Calculated properties

* D019 Fe3Ga (space group P6_3/mmc), (10-10) in-plane biaxial strain of +0.8%: DFT (r2SCAN) (remark: without LO-TO splitting) highest phonon wavenumber at q = 0 (without LO–TO splitting) 308 1/cm